Calculated properties

We ran rev-vdW-DF2 on Ir(CH3C(O)CC(CH3)O)(CO)2 adsorbed on Ir(111) precovered with 5.0 O per nm² (1.61 nm² cell) and found that its shortest Ir_ads–Ir_surf distance is 2.59 Å, its d(O_ads–Ir_surf), shortest is 2.06 Å, its d(C_ads–Ir_surf), shortest is 2.10 Å, its longest C–C bond in the adsorbed species is 1.51 Å, its length of the longest C-O bond within the adsorbed species is 1.28 Å and its length of the longest Ir-C bond within the adsorbed species is 2.24 Å.